Computed values

* Si–O bond cleavage in Si(OSiH3)F2-OSiH3 (a cluster model of SiO2) by HF2⁻ in aqueous solution, 6 further explicit waters, etchant at 1 mol/L, associative path: ωB97M-V/SMD//B3LYP-D4 (remark: this method missed its lab check; in ωB97M-V/SMD it lies below a neighboring minimum, so is no barrier from that side) Gibbs free energy of TS3 (H transfer) relative to the separated reactants at 25 °C -4.5 kJ mol⁻¹
* W in Im-3m, interstitial O paired with Al substituting for W, 108-site supercell, 4.28 Å apart, sharing 1 host neighbour, O beside 4 W: DFT-r2SCAN excess relaxation volume of the pair over the two separated defects combined 0.0 Å^3, maximum host-atom displacement 0.21 Å, Bader charge on Al 1.59 e, minimum Al-W distance 2.77 Å, displacement of Al from the ideal lattice site 0.00 Å, Bader charge on O -1.27 e
* amorphous In-Zn oxide (In:Zn = 1:2), Zn atom (bonded to 4 O; 3.44 Å from the defect) at an O vacancy (charge +2; the missing O was bonded to 2 In and 1 Zn; nearest metals In at 2.1 Å, Zn at 2.2 Å, In at 2.3 Å, Zn at 2.6 Å and Zn at 3.2 Å): DFT-r2SCAN (remark: not checked against measurements; a learned potential made the glass; without the cell's charged background, about 0.2 eV higher per unit of positive charge; with the core hole its sign may differ) initial-state Zn 1s binding energy relative to the average for zinc in the defect-free film -0.24 eV, initial-state Zn 1s core-level shift (CLS) from the same atom's binding energy in the pristine structure -0.06 eV
* cleavage of Al(CH3)3I* into Al(CH3)3* and I* on Al/Cu-terminated η2-CuAl(001) (setting with b shortest and a longest): harmonic transition-state theory on rev-vdW-DF2 (remark: this method missed its lab check on barriers; only an estimate, as no saddle converged) log10 k_fwd (s⁻¹) at 200 °C 9.6, log10 k_fwd (s⁻¹) at 300 °C 10.3, log10 k_fwd (s⁻¹) at 400 °C 10.8, log10 of the reverse rate coefficient in s⁻¹ per surface site at 300 °C, for unit coverages of the reacting species 6.7
* am-Ga2O3, O atom (bonded to 4 Ga at 1.86 to 2.25 Å), defect-free, quenched sample 7: DFT-r2SCAN (remark: such values missed their lab check; a learned potential made the glass) C_Q (e²qQ/h) of ¹⁷O -4.18 MHz, EFG asymmetry parameter η 0.55
* a-SiO2 functionalized with OH at 4.1 groups/nm², Si atom (in CH4Si; bonded to H and C, and to 2 O of the surface) of the adsorbed product of the step O-H* + O-SiH2Me* → (O)2SiHMe* + H2 (earlier: SiH3Me binds at O-H and loses H as H2), coverage 0.69 per nm²: HSE06 ΔSCF on r2SCAN+rVV10 geometries (remark: its lab check passed, but had no case like this; one small patch, and a learned potential made the glass; the surface is metastable, as it has a lower form; the product may have lower forms) binding energy E_b of the silicon 2p3/2 level with respect to the vacuum level of the surface without adsorbates (calibrated to one measured line) 107.96 eV, XPS chemical shift of Si 2p3/2 from the substrate component -0.95 eV
* neutral Ge–Si bond hydrolysis in Ge(SiH3)(OH)2–SiH3 (SiGe cluster model) in water, 4 further explicit waters, in pure water, associative path: ωB97M-V/SMD//B3LYP-D4 (remark: this method missed its lab check) electronic energy ΔE of the product complex referenced to the free reactants -59.4 kJ mol⁻¹
* MoO2Cl–Cl bond-breaking step MoO2Cl2* → MoO2Cl* + Cl* on Si-terminated Mo3Si(110) with 7.4 CH3 nm⁻² preadsorbed, 1.35 nm² cell: harmonic transition-state theory on optB88-vdW//rev-vdW-DF2 (remark: the same calculation in rev-vdW-DF2 missed its lab check on clean surfaces' barriers; the layer has a lower arrangement that the search missed; the saddle has no imaginary mode on a rigid slab; the surface itself rearranges; the layer rearranges into a higher form than its reference, and a lower one may exist; may be too fast, as any rise to the separated fragments isn't counted) decadic logarithm of the reactive sticking coefficient at 300 °C in the absence of blocking by the layer -1.7
* β-Si3N4(0001) with 6.0 NH2 and 6.0 NH per nm², Cl atom (in Cl4Si2; bonded to Si; one of 4 alike) of the adsorbed product of the step N-Si(SiCl3)Cl2* + H → N-Si(SiCl3)Cl* + HCl (earlier: Si2Cl6 binds at N-H and loses Cl as HCl; SiCl3 = trichlorosilyl), coverage 0.67 per nm²: r2SCAN ΔSCF on r2SCAN+rVV10 geometries (remark: its lab check passed, but had no case like this; the product may have lower forms) binding energy E_b of the chlorine 2p3/2 level with respect to the vacuum level of the surface without adsorbates (calibrated to one measured line) 204.53 eV
* non-crystalline In–Ga–Zn oxide with [In]:[Ga]:[Zn] = 1:3:2, In atom (with a share of the trapped electrons; neighbours O at 2.20, 2.23, 2.25 and 2.27 Å; nearest metal Ga at 2.69 Å; 4.38 Å from the defect) at interstitial H (charge -1; as a hydroxyl; nearest metals Ga at 2.4 Å, Ga at 2.7 Å, Ga at 2.7 Å, Zn at 2.7 Å and Zn at 2.7 Å): DFT-r2SCAN (remark: a learned potential made the glass; metals trap two of the electrons, and in HSE06 such forms are almost never as stable as charge +1; includes a lasting rearrangement of the glass) additional s electron count in the atom's sphere compared with its defect-free value 0.09
* amorphous ternary oxide containing indium and zinc in a mole ratio of 1 to 1, O atom (bonded to 1 In and 2 Zn; to 2 In and 2 Zn without the defect; 3.13 Å from the defect) at an O vacancy holding one H (charge -1; as H on metal; the missing O was bonded to 1 In and 2 Zn; nearest metals Zn at 1.8 Å, In at 2.4 Å, Zn at 2.4 Å, In at 3.4 Å and Zn at 3.7 Å): LAK on r2SCAN geometries (remark: such values missed their lab check; a learned potential made the glass; it may ionize in a larger cell; metals trap two of the electrons, and in HSE06 such forms are almost never as stable as charge +1) C_Q (e²qQ/h) of ¹⁷O 4.14 MHz
* reaction SiH3N(CH3)2* → N(CH3)2* + SiH3* on Co/Si-terminated CoSi(100) precovered with 3.4 N(CH3)2 per nm², 1.17 nm² cell: harmonic transition-state theory on optB88-vdW//rev-vdW-DF2 (remark: the same calculation in rev-vdW-DF2 missed its lab check on clean surfaces' barriers; the barrier may be too high, as the path starts above the reactants' lowest state; may be too fast, as any rise to the separated fragments isn't counted) decadic logarithm of the reactive sticking coefficient at 300 °C in the absence of blocking by the layer -10.3
* gaseous PMe2(iPr), name: isopropyldimethylphosphine: G0W0@ωB97X-D3(BJ)//ωB97X-D3(BJ) (remark: not checked against measurements) IE of occupied level 13, numbered from the top with degenerate levels merged 22.3 eV, IE of occupied level 14, numbered from the top with degenerate levels merged 23.4 eV, IE of occupied level 15, numbered from the top with degenerate levels merged 25.1 eV
* non-crystalline In–Ga–Zn oxide with [In]:[Ga]:[Zn] = 4:1:1, O atom (neighbours In at 2.06 Å (which has 6 O), In at 2.06 Å (5 O), In at 2.20 Å (6 O)), defect-free, quenched sample 5, 1 eV broadening, energy scale calibrated to ZnO's measured peak: LAK with a full core hole on r2SCAN geometries (remark: not checked against measurements; a learned potential made the glass) O K-edge XANES peak height (absolute cross section, peak 1 of 2) 1.03 Mb, cross section at the 2nd of 2 maxima in the O K-edge NEXAFS 0.87 Mb
* alpha-Al2O3 in R-3c, Te replacing O, net spin 1 μB at charge +5 and 0 μB at charge +4, in a metastable form at charge +4: DFT-HSE06 (remark: it has rearranged away from the named sites; an unsure charge correction; such energies were too low in their lab check) vertical PL energy, conduction band electron captured by the defect at q = +5 4.91 eV, vertical absorption energy for exciting an electron from the defect at charge +4 to the conduction band 7.51 eV, vertical emission energy for radiative capture of a hole by the defect in charge state +4 0.61 eV, Franck-Condon photoionization energy for hole release from charge +5 3.20 eV
* F(ads) on the Pd (111) facet, 1.7 F atoms/nm², most stable site: rev-vdW-DF2 maximum displacement of the host atoms 0.05 Å, host strain energy E_strain 0.06 eV
* ferroelectric orthorhombic HfO2, interstitial H atom adjacent to Ti replacing Hf, charge -2, spin 1/2, about C1 symmetry, nucleus: Hf with 7 O at 2.05 to 2.22 Å, 3.4 Å from the atom with the most spin: PBEsol on HSE06 geometries (remark: hardly checked against measurements for such a metal; the electron may be partly the host's own; the isotropic part lacks core polarization) ¹⁷⁷Hf Fermi contact hyperfine interaction 7.50 MHz, ¹⁷⁷Hf dipolar HFC A_dip (A∥ = A_iso + 2A_dip) -0.12 MHz
* Si dangling bond (backed by three Si) with added SH near the interface of SiO2 on Si0.75Ge0.25(001) strained to Si, 0.8 Å into the Si0.75Ge0.25 from interface 2: DFT-HSE06 (remark: one site in one model; its depth differs with its charge) total spin magnetic moment (q = 0) 0.00 μ_B
* non-crystalline In–Ga–Zn oxide with [In]:[Ga]:[Zn] = 2:3:1, O atom (neighbours Ga at 1.86 Å (which has 4 O), Ga at 1.87 Å (4 O), In at 2.20 Å (6 O)), defect-free, quenched sample 6: LAK ΔSCF on r2SCAN geometries (remark: not checked against measurements; a learned potential made the glass) O 1s core-level shift (CLS) from the mean O binding energy in the pristine film 0.59 eV
* non-crystalline In–Ga–Zn oxide with [In]:[Ga]:[Zn] = 3:2:1, In atom (bonded to 5 O; 3.81 Å from the defect) at interstitial H (charge -1; as H on metal; nearest metals Zn at 1.7 Å, In at 1.8 Å, In at 2.6 Å, In at 3.3 Å and Ga at 3.7 Å): LAK on r2SCAN geometries (remark: such values missed their lab check, which had only other elements; a learned potential made the glass; usually not the lowest form at this charge) ¹¹⁵In C_Q 197 MHz
* sodium and yttrium co-doped zinc blende ZnO, 16.7 at.% Na and 16.7 at.% Y on the cation sublattice, stress-free, one quasi-random Zn32Na8Y8O48 cell: r2SCAN+rVV10 (remark: not checked against measurements) energy relative to the wurtzite phase 34.5 meV per formula unit
* pristine Mo(110), Cl atom (bonded to Si, and to Mo of the surface; one of 2 alike) of intact adsorbed SiMeCl3, coverage 0.89 per nm²: r2SCAN on r2SCAN+rVV10 geometries (remark: at best metastable, as a reacted form is lower) initial-state Bader charge of Cl (no core hole) -0.78 e, Bader charge of Cl with the core hole (hole charge included) -0.17 e, adsorbate's uptake of Bader electrons in response to core ionisation (overstates the charge transfer) 0.49
* Ge(100)-(2×1), with one SH and one H on each dimer, and every SH on the same side of the row, band of the S-H stretch of SH bonded to Ge (one mode per cell) at the reacting site before the step S-H* + SiMe3(NMe2) → S-SiMe3* + HNMe2, 1.3 nm² cell: DFT-PBEsol mean bond distance of the stretching bonds 1.358 Å
* cubic Sc2O3 in Ia-3, Mn migration by the interstitial mechanism, path: the lowest for long-range travel, charge +3: DFT-PBEsol (remark: a rival form or path lies close; the supercell may bias an open shell's anisotropy; not checked against measurements) dE_m/dε for in-plane biaxial strain, (001) plane (ε > 0 in tension, min. over orientations) -226 meV/%, rate of change of the diffusion barrier with equibiaxial tensile strain in the (001) plane, highest value over orientations 49 meV/%, minimum strain derivative of the migration barrier over orientations, uniaxial stress along [110] (tensile strain positive) -164 meV/%, upper limit over orientations of the slope of hopping barrier versus tensile strain, uniaxial loading along [110] 54 meV/%
* amorphous In-Zn oxide (In:Zn = 5:1), O atom (neighbours Zn at 1.98 Å (which has 5 O), Zn at 2.02 Å (4 O), In at 2.11 Å (6 O), In at 2.40 Å (6 O)), defect-free, quenched sample 7, 1 eV broadening, energy scale calibrated to ZnO's measured peak: LAK with a full core hole on r2SCAN geometries (remark: not checked against measurements; a learned potential made the glass) O K-edge XANES peak height (absolute cross section, peak 1 of 4) 0.97 Mb, cross section at the 2nd of 4 maxima in the O K-edge NEXAFS 0.77 Mb, O K-edge XANES peak cross-section (peak 3 of 4) 0.71 Mb, σ_abs at the 4th of 4 O K-edge maxima 0.39 Mb
* isolated slab with 8 metal-atom layers built from bulk P21/c Hf0.5Zr0.5O2 in the (110) orientation, Hf and Zr in alternate planes, with 3 HF taken up on each face per 38 Å² cell: r2SCAN+rVV10 (remark: not checked against measurements; sensitive to the arrangement of H) percentage change from bulk in the separation of cation layers 7 and 8 (labelled from the surface whose vacuum level is higher) 4.2 %
* SiO2 on the polar faces of 4H-SiC, added F atom (bonded to 1 C at 1.42 Å; 0.5 Å into the amorphous SiO2 from the interface at the C face (000-1) of 4H-SiC) at a C dangling bond (backed by three Si) with added F (charge 0; 0.2 Å into the 4H-SiC from the interface at the C face (000-1) of 4H-SiC) in a stack: r2SCAN ΔSCF on HSE06 geometries (remark: atoms' shifts narrowly missed their lab check; one small model of the interface) F 1s XPS peak position in binding energy (4H-SiC VBM at zero, calibrated to one measured peak) 684.67 eV
* initially bare Ru(10-10), after adsorbing 13.1 F per nm², removal of one surface atom as Ru(g), 0.92 nm² cell: RPBE//r2SCAN+rVV10 (remark: not checked against measurements; an upper bound; r2SCAN+rVV10's magnetism here may be an artefact) removal energy at the easiest site found, with any ligands taken from the surface 5.34 eV
* non-crystalline In–Ga–Zn oxide with [In]:[Ga]:[Zn] = 2:1:2, O atom (neighbours Zn at 1.91 Å (which has 4 O), Ga at 1.94 Å (5 O), Ga at 1.97 Å (5 O), Zn at 2.25 Å (5 O)), defect-free, quenched sample 6, 1 eV broadening, energy scale calibrated to ZnO's measured peak: r2SCAN with half a core hole (remark: not checked against measurements; a learned potential made the glass) O K-edge XANES peak height (absolute cross section, peak 1 of 2) 1.18 Mb, cross section at the 2nd of 2 maxima in the O K-edge NEXAFS 1.06 Mb
* a-InGaZnO4 functionalized with OH at 6.9 groups/nm², C atom (in C12H29N3Ta; bonded to N and 3 C) of the adsorbed product of the step O-H* + Ta(NtBu)(NEt2)3 → O-Ta(NtBu)(NEt2)2* + HNEt2, coverage 0.86 per nm²: PBEsol ΔSCF on r2SCAN+rVV10 geometries (remark: its lab check passed, but had no case like this; one small patch, and a learned potential made the glass; the surface is metastable, as it has a lower form; the product may have lower forms) binding energy E_b of the carbon 1s level with respect to the vacuum level of the surface without adsorbates (calibrated to one measured line) 290.38 eV
* reaction Rh(CH2CHCHCH2)(Cp)* → Rh(Cp)* + CH2CHCHCH2* on Rh(211) precovered with 7.9 NH per nm², 1.78 nm² cell: optB88-vdW//rev-vdW-DF2 (remark: the same calculation in rev-vdW-DF2 missed its lab check on clean surfaces' barriers) forward barrier E_a,fwd, referenced to the adsorbed reactant 0.62 eV, transition-state energy relative to the gas-phase reactant -0.53 eV
* dissociation of adsorbed SiI3OCH(CH3)2 into adsorbed SiI2OCH(CH3)2 and I on the Si/Ti-terminated Ti5Si3(0001) surface: rev-vdW-DF2 (remark: this method missed its lab check; the program warned about an electronic state; an adsorbate has partly split; it probably has a faster way to split) forward barrier E_a,fwd, referenced to the adsorbed reactant 0.10 eV